Calculated properties

## ZrHf3Si4 (Pc)
DFT (LDA) results
remark: doubtful: it includes the strain energy of another functional's geometry
energy relative to the Cmc21 ordering with 40% unlike pairs: -0.126 meV atom⁻¹